Simulation summary

Within HISS, SnWMoS₆ (space group Cm, No. 8) is found to have a calculated lowest direct bandgap of 1.134 eV.

Rb2KAu3Sb2 (space group R-3m) (at 2 GPa) was studied in hybrid DFT (HSE06), where its calculated lowest direct bandgap equals 1.702 eV.

Rb₂KIrO₆ (space group Fm3̄m, No. 225) was studied in hybrid DFT (HSE06), where its calculated lowest direct bandgap equals 1.435 eV and its median optical excitation energy equals 3.008 eV.

Within B3LYP, MgHfSiO₅ (space group Cc, No. 9) (on the lattice of MgTiSiO5) is found to have a calculated lowest direct bandgap of 6.750 eV.